{"compound": "BaPb3Ti4O12", "space_group": "No. 25", "method": "HSE", "calculated band gap with SOC [eV]": 3.11}
{"compound": "PtSbSe", "space_group": "P213", "method": "HSE", "calculated band gap with SOC [eV]": 0.00}
{"compound": "Au2PtIn", "space_group": "No. 119", "method": "r²SCAN", "calculated band gap with SOC [eV]": 0.00}
{"compound": "CsCuAm2Se4", "space_group": "No. 63", "method": "r2SCAN+rVV10", "calculated band gap with SOC [eV]": 0.00}
{"compound": "Li4CrNbW2O12", "space_group": "P1", "method": "HSE", "calculated band gap with SOC [eV]": 3.25}
{"compound": "Ce2UP3", "space_group": "P-3m1", "method": "r2SCAN+rVV10", "calculated band gap with SOC [eV]": 0.00}
{"compound": "Pt9AgSn2", "space_group": "P4/mmm", "method": "r²SCAN", "calculated band gap with SOC [eV]": 0.00}
{"compound": "Ni3Sb2S2", "space_group": "No. 12", "method": "r²SCAN", "calculated band gap with SOC [eV]": 0.00}